Computed values

C10H12Br4N2Pb in C2/m, No. 12 | r2SCAN+rVV10 shifted to the HSE06 gap | static refractive index n(0) 2.04 | high-frequency dielectric constant ε∞ 4.15 | n at 589 nm 2.25 | double refraction at long wavelengths 0.378 | double refraction for 589 nm light 0.360 | E_onset (direct absorption, α = 1/μm) 1.38 eV
HfTiZnIn in P4mm, No. 99 | r2SCAN meta-GGA | nearest-neighbour Ti–Zn distance 2.78 angstrom | nearest-neighbour Hf–Zn distance 2.86 angstrom | shortest In–In distance 2.99 angstrom
Sr3Al2TiO8 in P-3m1, No. 164 | r2SCAN meta-GGA | Ti quadrupolar coupling constant CQ (absolute value) 7.21 MHz | highest Ti NQR frequency 1.54 MHz
MnPuO4(OH)2 in Cm, No. 8 | r2SCAN meta-GGA | formation energy relative to the convex hull 119 meV/atom | cohesion energy 4.69 eV per atom | theoretical density 6.08 g/cm³ | formation energy with SOC -1.919 eV per atom
Ba2CrO4 in P21/c, No. 14 | r2SCAN+U | bulk elastic modulus 66 GPa
SrAu2F8 in Pnnm, No. 58 | r2SCAN meta-GGA | energy offset between the first and second valence bands 0.00 eV
NaLi2SbBr6 in R3, No. 146 | r2SCAN+rVV10 | nearest-neighbour Li–Br distance 2.62 angstrom | nearest-neighbour Sb–Br distance 2.77 angstrom | nearest-neighbour Na–Br distance 2.89 angstrom
Mg3Au2Al in Immm, No. 71 | r2SCAN meta-GGA | nearest-neighbour Au–Al distance 2.63 angstrom | nearest-neighbour Mg–Au distance 2.72 angstrom
LiFe(SeO4)2 in C2/m, No. 12 | r2SCAN+U | atomic volume 12.2 Å^3/atom
ordered Na0.5Li0.5TaS2 in P-3m1, No. 164 | r2SCAN shifted to the HSE06 gap | ordinary index no at 589 nm (E ⊥ c) 5.19 | refractive index along the c axis at 589 nm 2.94
YAgIn in P-6m2, No. 187 | r2SCAN meta-GGA | interband imaginary permittivity ε″ at 3 eV 10 | interband imaginary permittivity ε″ at 5 eV 8.2
La3YCu2O8 in P4mm, No. 99 | r2SCAN meta-GGA | conduction-band effective mass parallel to the ab plane 0.52 m0
YScIr2 in P4/mmm, No. 123 | r2SCAN meta-GGA | 11 component of the elastic stiffness tensor in Voigt notation 230 GPa | 12 component of the elastic stiffness tensor in Voigt notation 91.4 GPa | 13 component of the elastic stiffness tensor in Voigt notation 138 GPa | 33 component of the elastic stiffness tensor in Voigt notation 225 GPa | 44 component of the elastic stiffness tensor in Voigt notation 68.1 GPa | 66 component of the elastic stiffness tensor in Voigt notation 64.7 GPa
Ti2NbIr in Ama2, No. 40 | r2SCAN meta-GGA | bulk elastic modulus 197 GPa
MgGeSiO5 in C2/c | r2SCAN meta-GGA | avg. Bader vol. (Mg) 5.1 Å^3 | avg. Bader vol. (Ge) 5.8 Å^3 | avg. Bader vol. (Si) 2.8 Å^3 | avg. Bader vol. (O) 14.2 Å^3
La4CoBi2 in I4/mmm, No. 139 | r2SCAN+rVV10 (remark: metallic, and in good metals electrons carry most of the heat) | bulk-to-shear modulus ratio 1.98 | longitudinal sound velocity 3.48 km s⁻¹ | shear sound velocity 1.91 km s⁻¹ | Debye velocity 2.13 km s⁻¹ | Debye temp. 200 K | κL,min 0.41 W m-1 K-1
CaAg3Al2 in Cmmm | r2SCAN meta-GGA | calculated E_gap 0.00 eV
LiPdGaF6 in P-31c, No. 163 | r2SCAN meta-GGA | avg. Bader vol. (Li) 2.8 Å^3 | avg. Bader vol. (Pd) 14.8 Å^3 | avg. Bader vol. (Ga) 6.4 Å^3 | avg. Bader vol. (F) 13.0 Å^3
ordered In0.5Ga1.5Sn in Cmmm, No. 65 | r2SCAN meta-GGA | number of electrons in occupied 4p states per Ga atom 1.7 | EF-referenced center of mass of the occupied Ga 4p partial DOS -4.01 eV | number of electrons in occupied 5s states per Sn atom 1.5 | EF-referenced center of mass of the occupied Sn 5s partial DOS -6.43 eV | number of electrons in occupied 5p states per Sn atom 2.2 | EF-referenced center of mass of the occupied Sn 5p partial DOS -3.53 eV
LaTeCl in P4/nmm, No. 129 | r2SCAN+rVV10 | bulk elastic modulus 62 GPa
RbTlUBr6 in P-31c, No. 163 | r2SCAN+U | number of electrons in occupied 4p states per Rb atom 6.0 | occupied Rb 4p band centre relative to the VBM -9.96 eV | number of electrons in occupied 6s states per Tl atom 2.0 | occupied Tl 6s band centre relative to the VBM -3.53 eV | number of electrons in occupied 6p states per Tl atom 0.7 | number of electrons in occupied 6d states per U atom 2.2
YW2Si2 in I4/mmm, No. 139 | r2SCAN meta-GGA | electronic DOS at the Fermi energy 0.67 per eV per atom
Au12Zn6Ge in R-3, No. 148 | r2SCAN meta-GGA | nearest-neighbour Au–Zn distance 2.66 angstrom | nearest-neighbour Au–Ge distance 2.94 angstrom
Y2HfN3 in P-3m1, No. 164 | r2SCAN meta-GGA | N_4d(EF) of Y in states/(eV·Y atom) 0.25 | N_5d(EF) of Hf in states/(eV·Hf atom) 0.36 | N_2p(EF) of N in states/(eV·N atom) 0.063